Simulation summary

Crystal, Case, Theory, Remark, Result
CH3CH2OH* → CH3CHOH* + H* on Mo(110) precovered with 1.8 CH2CHCHCH2/nm², cell cross-section 1.12 nm^2, harmonic transition-state theory on optB88-vdW//rev-vdW-DF2, the same calculation in rev-vdW-DF2 missed its lab check on clean surfaces' barriers; any barrier to entering the layer is left out, "log10 of the reactive uptake coefficient at 300 °C, excluding site blocking by the layer -2.0"
"H transfer to the surface, SiH3OC(CH3)(CHC(CH3)(O))* → SiH2OC(CH3)(CHC(CH3)(O))* + H*, on Ir(111)", -, harmonic transition-state theory on rev-vdW-DF2, "this method missed its lab check on barriers; the barrier may be far too high, as the path may not begin at the reactant's lowest pose; it probably has a faster way to split; no saddle was found on the path; further bonds break past the saddle", log₁₀ of the surface reaction probability per collision from the gas phase at 300 °C 0.0
reaction Cu(acac)2* → Cu(CH3C(O)CHC(CH2)O)(acac)* + H* on Al-terminated θ-CuAl2(001) precovered with 5.5 C2H5 per nm², "1.83 nm² cell, acac: acetylacetonate", harmonic transition-state theory on rev-vdW-DF2, "this method missed its lab check on clean surfaces' barriers; the surface itself rearranges; the layer rearranges into a higher form than its reference, and a lower one may exist; may be too fast, as any rise to the separated fragments isn't counted", "log10 of the reactive uptake coefficient at 300 °C, excluding site blocking by the layer -11.8"
the reaction Ru(EtCp)2* → Ru(cyclo[C(CHCH3)CHCHCHCH])(EtCp)* + H* on Ru(0001) precovered with 0.6 (EtCp) per nm², 1.59 nm² cell, harmonic transition-state theory on r2SCAN+rVV10//rev-vdW-DF2, "the same calculation in rev-vdW-DF2 missed its lab check on clean surfaces' barriers; any barrier to entering the layer is left out; may be too fast, as any rise to the separated fragments isn't counted", "log10 of the reactive uptake coefficient at 300 °C, excluding site blocking by the layer 0.0"
reaction Rh(acac)3* → Rh(CH3C(O)CHC(CH2)O)(acac)2* + H* on Rh(111) precovered with 3.8 NH per nm², "1.57 nm² cell, acac: acetylacetonate", harmonic transition-state theory on RPBE//rev-vdW-DF2, "any barrier to entering the layer is left out; may be too fast, as any rise to the separated fragments isn't counted", "log10 of the reactive uptake coefficient at 300 °C, excluding site blocking by the layer -35.1"
reaction NiCp2* → Ni(cyclo[CCHCHCHCH])(Cp)* + H* on Ni/Si-terminated NiSi(111) precovered with 1.3 (Cp) per nm², cell cross-section 1.54 nm^2, harmonic transition-state theory on r2SCAN+rVV10//rev-vdW-DF2, "the same calculation in rev-vdW-DF2 missed its lab check on clean surfaces' barriers; any barrier to entering the layer is left out; may be too fast, as any rise to the separated fragments isn't counted", "log10 of the reactive uptake coefficient at 300 °C, excluding site blocking by the layer 0.0"
dissociation of SiH2I2* into SiHI2* and H* on Si-terminated hexagonal MoSi2(10-11), -, harmonic transition-state theory on RPBE//rev-vdW-DF2, the saddle is mainly another motion than the bond's breaking; further bonds break past the saddle, log₁₀ of the surface reaction probability per collision from the gas phase at 300 °C -9.6